Relaxed structures from a DFT study of AlI adsorbed on Al/Rh-terminated RhAl(110) precovered with 13.8 F per nm²

They can include metastable forms and reference structures, such as a clean host or a free molecule. Learned potentials proposed many of the starting structures, and made any amorphous part.

A slab (Al32F14Rh32), relaxed in rev-vdW-DF2 with the first 32 atoms held:
78
Lattice="10.3569 0 0 -3.4523 9.7646 0 0 0 22.5" pbc="T T F"
Rh 0.863 1.221 6
Al 3.452 1.221 6
Rh 6.042 1.221 6
Al 8.631 1.221 6
Al 0 3.662 6
Rh 2.589 3.662 6
Al 5.178 3.662 6
Rh 7.768 3.662 6
Rh -0.863 6.103 6
Al 1.726 6.103 6
Rh 4.315 6.103 6
Al 6.905 6.103 6
Al -1.726 8.544 6
Rh 0.863 8.544 6
Al 3.452 8.544 6
Rh 6.042 8.544 6
Al 0 0 8.114
Rh 2.589 0 8.114
Al 5.178 0 8.114
Rh 7.768 0 8.114
Rh -0.863 2.441 8.114
Al 1.726 2.441 8.114
Rh 4.315 2.441 8.114
Al 6.905 2.441 8.114
Al -1.726 4.882 8.114
Rh 0.863 4.882 8.114
Al 3.452 4.882 8.114
Rh 6.042 4.882 8.114
Rh -2.589 7.324 8.114
Al 0 7.324 8.114
Rh 2.589 7.324 8.114
Al 5.179 7.324 8.114
Rh 0.837 1.213 10.188
Al 3.412 1.245 10.248
Rh 6.013 1.189 10.182
Al 8.597 1.243 10.248
Al 5.203 3.646 10.17
Rh 7.773 3.639 10.16
Al 0.005 3.666 10.19
Rh 2.616 3.66 10.186
Rh -0.832 6.101 10.189
Al 1.739 6.099 10.214
Rh 4.359 6.093 10.193
Al 6.92 6.1 10.238
Al -1.722 8.546 10.177
Al 3.472 8.527 10.179
Rh 0.856 8.556 10.215
Rh 6.055 8.559 10.19
Rh -0.791 2.429 12.144
Rh 4.407 2.42 12.145
Rh 0.957 4.805 12.12
Rh 6.124 4.79 12.104
Rh -2.472 7.259 12.143
Rh 2.703 7.305 12.138
Rh -0.842 9.711 12.16
Rh 4.338 9.675 12.17
Al 3.589 5.023 12.546
Al 0.029 7.212 12.523
Al 1.658 9.739 12.566
Al 6.784 9.69 12.555
F 1.05 8.312 13.709
F 1.079 0.57 13.804
F 0.963 3.072 13.802
F 6.247 3.118 13.779
F 8.66 3.724 13.832
Al 8.381 5.483 13.806
F 4.876 5.874 13.846
Al 4.733 7.674 13.765
F 6.192 0.623 13.899
Al 7.556 1.983 13.866
Al 2.38 2.083 13.861
F 3.348 3.772 13.874
F 6.476 8.2 13.858
F -0.237 6.008 14.019
F 3.125 1.479 15.215
F 8.346 1.507 15.243
F 7.556 5.816 15.206
F 3.98 8.078 15.186

A slab (Al32F14Rh32), relaxed in rev-vdW-DF2 with the first 32 atoms held:
78
Lattice="10.3569 0 0 -3.4523 9.7646 0 0 0 22.5" pbc="T T F"
Rh 0.863 1.221 6
Al 3.452 1.221 6
Rh 6.042 1.221 6
Al 8.631 1.221 6
Al 0 3.662 6
Rh 2.589 3.662 6
Al 5.178 3.662 6
Rh 7.768 3.662 6
Rh -0.863 6.103 6
Al 1.726 6.103 6
Rh 4.315 6.103 6
Al 6.905 6.103 6
Al -1.726 8.544 6
Rh 0.863 8.544 6
Al 3.452 8.544 6
Rh 6.042 8.544 6
Al 0 0 8.114
Rh 2.589 0 8.114
Al 5.178 0 8.114
Rh 7.768 0 8.114
Rh -0.863 2.441 8.114
Al 1.726 2.441 8.114
Rh 4.315 2.441 8.114
Al 6.905 2.441 8.114
Al -1.726 4.882 8.114
Rh 0.863 4.882 8.114
Al 3.452 4.882 8.114
Rh 6.042 4.882 8.114
Rh -2.589 7.324 8.114
Al 0 7.324 8.114
Rh 2.589 7.324 8.114
Al 5.179 7.324 8.114
Al -1.726 8.544 10.139
Al 3.453 8.544 10.139
Rh 0.811 1.221 10.207
Al 3.413 1.244 10.246
Rh 5.99 1.221 10.207
Al 8.591 1.244 10.246
Al 0.001 3.662 10.182
Rh 2.59 3.662 10.152
Al 5.179 3.662 10.182
Rh 7.768 3.662 10.152
Rh -0.81 6.104 10.208
Al 1.767 6.081 10.246
Rh 4.368 6.104 10.207
Al 6.945 6.08 10.245
Rh 0.862 8.546 10.196
Rh 6.041 8.545 10.196
Rh -0.878 2.507 12.128
Rh 4.299 2.506 12.128
Rh 0.882 4.818 12.13
Rh 6.06 4.818 12.129
Rh -2.511 7.344 12.118
Rh 2.664 7.346 12.119
Rh 4.231 9.75 12.12
Rh -0.95 9.753 12.12
Al 5.11 0.105 12.584
Al 10.289 0.105 12.587
Al 0.063 7.218 12.582
Al 5.242 7.218 12.579
F 6.022 8.549 13.677
F 0.831 8.558 13.676
Al 2.067 1.788 13.839
Al 7.25 1.789 13.837
F 1.353 3.363 13.759
F 6.532 3.361 13.756
F -1.365 3.958 13.754
F 3.813 3.958 13.753
Al 3.089 5.529 13.826
Al 8.273 5.531 13.828
F 0.489 0.92 14.15
F 5.673 0.918 14.145
F -0.506 6.401 14.138
F 4.667 6.402 14.133
F 3.022 1.5 15.163
F 8.2 1.502 15.164
F 2.146 5.821 15.157
F 7.322 5.824 15.153

A slab (Al32F14Rh32), relaxed in rev-vdW-DF2 with the first 32 atoms held:
78
Lattice="10.3569 0 0 -3.4523 9.7646 0 0 0 22.5" pbc="T T F"
Rh 0.863 1.221 6
Al 3.452 1.221 6
Rh 6.042 1.221 6
Al 8.631 1.221 6
Al 0 3.662 6
Rh 2.589 3.662 6
Al 5.178 3.662 6
Rh 7.768 3.662 6
Rh -0.863 6.103 6
Al 1.726 6.103 6
Rh 4.315 6.103 6
Al 6.905 6.103 6
Al -1.726 8.544 6
Rh 0.863 8.544 6
Al 3.452 8.544 6
Rh 6.042 8.544 6
Al 0 0 8.114
Rh 2.589 0 8.114
Al 5.178 0 8.114
Rh 7.768 0 8.114
Rh -0.863 2.441 8.114
Al 1.726 2.441 8.114
Rh 4.315 2.441 8.114
Al 6.905 2.441 8.114
Al -1.726 4.882 8.114
Rh 0.863 4.882 8.114
Al 3.452 4.882 8.114
Rh 6.042 4.882 8.114
Rh -2.589 7.324 8.114
Al 0 7.324 8.114
Rh 2.589 7.324 8.114
Al 5.179 7.324 8.114
Rh 4.303 6.111 10.143
Rh 6.03 8.554 10.143
Rh 0.89 1.213 10.178
Al 3.49 1.194 10.185
Rh 6.069 1.238 10.195
Al 8.665 1.217 10.197
Rh 2.606 3.64 10.178
Al 5.152 3.69 10.225
Rh 7.753 3.682 10.234
Rh -0.886 6.11 10.234
Al 1.741 6.072 10.197
Al 6.905 6.102 10.246
Rh 0.856 8.512 10.194
Al -1.762 8.559 10.224
Al -0.002 3.663 10.256
Al 3.398 8.582 10.287
Rh 4.365 2.389 12.102
Rh -0.796 9.734 12.102
Rh 9.502 2.378 12.165
Rh 0.926 4.894 12.165
Rh 5.913 4.941 12.178
Rh 2.658 7.202 12.173
Rh 7.67 7.425 12.178
Rh 4.452 9.742 12.173
Al 5.136 7.354 12.277
Al 1.727 2.44 12.487
Al 6.919 2.519 12.518
Al -1.719 4.879 12.498
Al -0.067 7.284 12.518
F 7.676 3.853 13.74
F -1.071 6.127 13.741
F 4.337 0.594 13.759
Al 2.31 9.355 13.801
F 1.482 1.103 13.93
F 6.674 1.333 13.871
F 2.903 3.114 13.935
F 0.976 7.909 13.867
F 4.662 5.175 14.257
F 7.017 8.53 14.256
F 9.291 1.305 14.357
F 1.876 5.455 14.355
Al 0.21 0.332 14.915
Al 3.214 4.57 14.916
F 3.093 8.8 15.167
F 0.607 0.42 16.505
F 3.261 4.172 16.508

A slab (Al32F14Rh32), relaxed in rev-vdW-DF2 with the first 32 atoms held:
78
Lattice="10.3569 0 0 -3.4523 9.7646 0 0 0 22.5" pbc="T T F"
Rh 0.863 1.221 6
Al 3.452 1.221 6
Rh 6.042 1.221 6
Al 8.631 1.221 6
Al 0 3.662 6
Rh 2.589 3.662 6
Al 5.178 3.662 6
Rh 7.768 3.662 6
Rh -0.863 6.103 6
Al 1.726 6.103 6
Rh 4.315 6.103 6
Al 6.905 6.103 6
Al -1.726 8.544 6
Rh 0.863 8.544 6
Al 3.452 8.544 6
Rh 6.042 8.544 6
Al 0 0 8.114
Rh 2.589 0 8.114
Al 5.178 0 8.114
Rh 7.768 0 8.114
Rh -0.863 2.441 8.114
Al 1.726 2.441 8.114
Rh 4.315 2.441 8.114
Al 6.905 2.441 8.114
Al -1.726 4.882 8.114
Rh 0.863 4.882 8.114
Al 3.452 4.882 8.114
Rh 6.042 4.882 8.114
Rh -2.589 7.324 8.114
Al 0 7.324 8.114
Rh 2.589 7.324 8.114
Al 5.179 7.324 8.114
Rh 0.852 1.218 10.154
Al 3.427 1.244 10.238
Rh 6.044 1.208 10.248
Rh 7.776 3.626 10.2
Al -0.006 3.671 10.191
Rh 2.572 3.688 10.191
Al 5.183 3.674 10.164
Rh -0.872 6.128 10.189
Al 1.716 6.098 10.214
Rh 4.327 6.103 10.195
Al 3.445 8.543 10.164
Rh 6.037 8.525 10.155
Al -1.747 8.559 10.172
Rh 0.844 8.589 10.218
Al 8.667 1.192 10.265
Al 6.931 6.085 10.255
Rh 2.486 0.035 12.113
Rh -0.776 2.473 12.141
Rh 4.237 2.546 12.121
Rh 0.763 4.911 12.135
Rh 5.949 4.918 12.148
Rh 2.569 7.35 12.089
Rh 7.669 7.425 12.139
Rh 4.429 9.603 12.164
Al 7.073 2.351 12.445
Al 0.024 7.387 12.491
Al 3.329 4.862 12.59
Al 5.28 0.038 12.88
Al 5.208 7.243 12.884
F 5.755 1.674 13.673
F 0.739 2.124 13.714
F 7.191 3.7 13.715
F 0.536 8.833 13.75
Al 2.443 2.396 13.825
F -0.789 4.396 13.822
F 3.985 6.162 13.824
Al 8.135 5.371 13.894
F -1.036 6.854 13.903
F -2.533 9.358 13.892
F 3.033 9.131 13.998
Al 6.142 9.721 14.026
F 2.363 4.197 14.101
F 5.644 8.031 14.491
F 9.053 0.989 15.206
F 3.107 1.658 15.158
F 7.325 5.78 15.282

A slab (Al33F14IRh32), relaxed in rev-vdW-DF2 with the first 32 atoms held:
80
Lattice="10.3569 0 0 -3.4523 9.7646 0 0 0 25" pbc="T T F"
Rh 0.863 1.221 6
Al 3.452 1.221 6
Rh 6.042 1.221 6
Al 8.631 1.221 6
Al 0 3.662 6
Rh 2.589 3.662 6
Al 5.178 3.662 6
Rh 7.768 3.662 6
Rh -0.863 6.103 6
Al 1.726 6.103 6
Rh 4.315 6.103 6
Al 6.905 6.103 6
Al -1.726 8.544 6
Rh 0.863 8.544 6
Al 3.452 8.544 6
Rh 6.042 8.544 6
Al 0 0 8.114
Rh 2.589 0 8.114
Al 5.178 0 8.114
Rh 7.768 0 8.114
Rh -0.863 2.441 8.114
Al 1.726 2.441 8.114
Rh 4.315 2.441 8.114
Al 6.905 2.441 8.114
Al -1.726 4.882 8.114
Rh 0.863 4.882 8.114
Al 3.452 4.882 8.114
Rh 6.042 4.882 8.114
Rh -2.589 7.324 8.114
Al 0 7.324 8.114
Rh 2.589 7.324 8.114
Al 5.179 7.324 8.114
Rh 0.878 1.201 10.171
Al 3.473 1.237 10.239
Rh 6.064 1.211 10.16
Al 8.621 1.236 10.201
Al 5.197 3.636 10.181
Al 0.033 3.66 10.191
Rh 2.589 3.672 10.207
Rh 7.782 3.666 10.161
Rh -0.901 6.132 10.19
Al 1.706 6.108 10.234
Rh 4.289 6.113 10.208
Rh 6.049 8.515 10.228
Rh 0.835 8.554 10.177
Al 3.444 8.558 10.203
Al 6.881 6.091 10.264
Al -1.729 8.55 10.274
Rh -0.843 2.479 12.073
Rh 0.716 4.933 12.14
Rh 2.554 7.409 12.115
Rh 4.367 9.759 12.103
Rh 4.27 2.471 12.169
Rh 5.945 4.8 12.151
Rh 2.638 0.097 12.333
Rh 7.77 7.279 12.336
Al 0.04 0.044 12.411
Al 8.483 4.832 12.47
Al -0.05 7.418 12.468
Al 3.304 4.83 12.582
Al 5.198 7.212 12.585
F 7.294 1.587 13.603
Al 2.199 2.324 13.676
F 3.966 6.173 13.678
F 0.565 2.905 13.757
F 5.059 8.432 13.832
F 2.339 8.908 13.883
Al 4.489 0.234 14.03
F 8.236 3.902 14.031
F 0.48 6.795 13.995
F 2.82 3.954 14.194
F 0.09 0.261 14.264
F 5.75 4.054 14.341
Al -1.631 9.49 14.653
Al 6.804 2.763 14.761
F 5.199 1.603 14.913
I 7.787 7.093 15.153
F 2.032 1.469 15.292
F 0.053 9.276 15.402
F 7.346 2.645 16.316

A slab (Al33F14IRh32), relaxed in rev-vdW-DF2 with the first 32 atoms held:
80
Lattice="10.3569 0 0 -3.4523 9.7646 0 0 0 25" pbc="T T F"
Rh 0.863 1.221 6
Al 3.452 1.221 6
Rh 6.042 1.221 6
Al 8.631 1.221 6
Al 0 3.662 6
Rh 2.589 3.662 6
Al 5.178 3.662 6
Rh 7.768 3.662 6
Rh -0.863 6.103 6
Al 1.726 6.103 6
Rh 4.315 6.103 6
Al 6.905 6.103 6
Al -1.726 8.544 6
Rh 0.863 8.544 6
Al 3.452 8.544 6
Rh 6.042 8.544 6
Al 0 0 8.114
Rh 2.589 0 8.114
Al 5.178 0 8.114
Rh 7.768 0 8.114
Rh -0.863 2.441 8.114
Al 1.726 2.441 8.114
Rh 4.315 2.441 8.114
Al 6.905 2.441 8.114
Al -1.726 4.882 8.114
Rh 0.863 4.882 8.114
Al 3.452 4.882 8.114
Rh 6.042 4.882 8.114
Rh -2.589 7.324 8.114
Al 0 7.324 8.114
Rh 2.589 7.324 8.114
Al 5.179 7.324 8.114
Rh 2.592 3.648 10.147
Al 6.936 6.099 10.137
Rh 0.819 1.231 10.185
Al 3.416 1.22 10.203
Rh 6.005 1.24 10.245
Rh 7.756 3.634 10.153
Rh -0.847 6.081 10.175
Al 1.741 6.086 10.165
Rh 4.341 6.113 10.169
Al -1.726 8.533 10.19
Rh 0.894 8.541 10.208
Al 8.601 1.213 10.27
Al -0.013 3.665 10.261
Al 5.121 3.686 10.282
Al 3.462 8.566 10.257
Rh 6.038 8.561 10.251
Rh 0.894 4.913 12.125
Rh 6.038 5.011 12.115
Rh -2.51 7.225 12.077
Rh 2.673 7.201 12.107
Rh -0.799 9.653 12.088
Rh 4.176 2.408 12.181
Rh 7.689 0.02 12.334
Rh 9.425 2.527 12.321
Al 6.797 2.565 12.382
Al -0.038 0.128 12.47
Al -0.005 7.223 12.622
Al 1.731 9.642 12.633
Al 5.206 7.415 12.689
F 6.608 8.404 13.632
F 7.714 5.291 13.657
F 2.691 5.417 13.738
F 1.264 0.606 13.77
F 2.567 2.759 13.787
F 1.119 8.223 13.76
F 4.772 1.019 13.896
Al 4.329 4.891 13.944
Al 0.88 2.457 14.034
Al -1.022 4.646 13.999
F 6.792 2.649 14.201
F -0.49 6.363 14.257
F 4.904 6.604 14.332
Al 8.506 2.102 14.634
F 0.61 4.099 14.803
I 4.057 9.538 15.19
F -0.171 1.768 15.407
F 8.608 3.738 15.445
F 4.594 4.066 15.359

A slab (Al33F14IRh32), relaxed in rev-vdW-DF2 with the first 32 atoms held:
80
Lattice="10.3569 0 0 -3.4523 9.7646 0 0 0 25" pbc="T T F"
Rh 0.863 1.221 6
Al 3.452 1.221 6
Rh 6.042 1.221 6
Al 8.631 1.221 6
Al 0 3.662 6
Rh 2.589 3.662 6
Al 5.178 3.662 6
Rh 7.768 3.662 6
Rh -0.863 6.103 6
Al 1.726 6.103 6
Rh 4.315 6.103 6
Al 6.905 6.103 6
Al -1.726 8.544 6
Rh 0.863 8.544 6
Al 3.452 8.544 6
Rh 6.042 8.544 6
Al 0 0 8.114
Rh 2.589 0 8.114
Al 5.178 0 8.114
Rh 7.768 0 8.114
Rh -0.863 2.441 8.114
Al 1.726 2.441 8.114
Rh 4.315 2.441 8.114
Al 6.905 2.441 8.114
Al -1.726 4.882 8.114
Rh 0.863 4.882 8.114
Al 3.452 4.882 8.114
Rh 6.042 4.882 8.114
Rh -2.589 7.324 8.114
Al 0 7.324 8.114
Rh 2.589 7.324 8.114
Al 5.179 7.324 8.114
Rh 0.89 8.521 10.132
Rh 0.878 1.197 10.204
Rh 5.989 1.213 10.18
Al 8.602 1.244 10.169
Al 0.016 3.641 10.151
Rh 2.6 3.641 10.174
Al 5.185 3.668 10.189
Rh 7.737 3.68 10.183
Rh -0.862 6.112 10.211
Rh 4.313 6.119 10.162
Al 6.899 6.13 10.191
Al 3.472 8.527 10.22
Al -1.701 8.553 10.209
Rh 6.059 8.569 10.191
Al 3.429 1.208 10.286
Al 1.74 6.076 10.27
Rh 7.696 0.102 12.14
Rh 9.418 2.471 12.092
Rh 0.709 4.836 12.149
Rh 5.989 4.971 12.073
Rh 7.747 7.376 12.126
Rh 4.32 2.503 12.164
Rh 2.516 7.406 12.227
Rh -0.682 9.581 12.234
Al 0.025 0.038 12.504
Al 8.455 4.736 12.54
Al 5.277 0.149 12.948
Al 0.014 7.178 12.893
Al 2.759 5.321 13.597
Al 4.615 7.851 13.639
Al 2.294 1.947 13.652
F 4.089 4.216 13.712
F -1.43 6.08 13.731
F 0.589 1.31 13.796
Al 7.564 2.129 13.809
F 5.485 6.37 13.85
F 5.782 1.885 13.892
F 1.706 3.668 13.934
F 6.192 8.818 13.922
F 7.449 3.955 13.967
F 0.453 7.34 14.686
F 1.808 9.369 14.707
F 2.985 1.521 15.108
F 8.19 1.585 15.253
F 2.466 5.942 15.251
F 3.855 8.037 15.263
Al 2.033 7.761 15.543
I 1.574 7.999 17.947

A slab (Al32F14Rh32), relaxed in rev-vdW-DF2 with the first 32 atoms held:
78
Lattice="10.3569 0 0 -3.4523 9.7646 0 0 0 25" pbc="T T F"
Rh 0.863 1.221 6
Al 3.452 1.221 6
Rh 6.042 1.221 6
Al 8.631 1.221 6
Al 0 3.662 6
Rh 2.589 3.662 6
Al 5.178 3.662 6
Rh 7.768 3.662 6
Rh -0.863 6.103 6
Al 1.726 6.103 6
Rh 4.315 6.103 6
Al 6.905 6.103 6
Al -1.726 8.544 6
Rh 0.863 8.544 6
Al 3.452 8.544 6
Rh 6.042 8.544 6
Al 0 0 8.114
Rh 2.589 0 8.114
Al 5.178 0 8.114
Rh 7.768 0 8.114
Rh -0.863 2.441 8.114
Al 1.726 2.441 8.114
Rh 4.315 2.441 8.114
Al 6.905 2.441 8.114
Al -1.726 4.882 8.114
Rh 0.863 4.882 8.114
Al 3.452 4.882 8.114
Rh 6.042 4.882 8.114
Rh -2.589 7.324 8.114
Al 0 7.324 8.114
Rh 2.589 7.324 8.114
Al 5.179 7.324 8.114
Rh 2.575 3.67 10.14
Rh 0.848 1.218 10.192
Al 3.425 1.238 10.203
Al 8.633 1.204 10.18
Rh 7.75 3.628 10.183
Rh -0.836 6.085 10.176
Al 1.753 6.092 10.191
Rh 4.334 6.106 10.167
Al 6.946 6.075 10.169
Al -1.72 8.528 10.212
Rh 0.891 8.549 10.189
Al 3.465 8.546 10.206
Rh 6.065 8.522 10.208
Rh 6.011 1.256 10.251
Al -0.019 3.649 10.302
Al 5.133 3.678 10.283
Rh 0.923 4.945 12.122
Rh -2.526 7.218 12.111
Rh 2.711 7.266 12.112
Rh -0.757 9.687 12.117
Rh 4.397 9.718 12.125
Rh 9.504 2.299 12.188
Rh 4.172 2.431 12.206
Rh 5.971 5.007 12.159
Al 6.726 2.545 12.527
Al 0.073 7.329 12.542
Al -3.372 9.761 12.497
Al 1.765 9.759 12.474
Al 5.202 7.379 12.796
F 6.207 1.05 13.656
F 2.418 2.835 13.687
F 7.952 2.952 13.713
F 1.358 8.533 13.75
F 6.411 8.461 13.767
F 1.272 0.515 13.86
F 2.556 5.383 13.864
Al 4.23 4.959 13.961
Al 0.813 2.339 14.138
F 7.743 5.554 14.051
F -0.322 6.759 14.297
F -0.03 4.185 14.363
F 4.738 6.654 14.445
Al -1.185 5.356 14.954
F 4.68 3.904 15.165
F 0.452 2.092 15.74
F -1.332 5.367 16.583
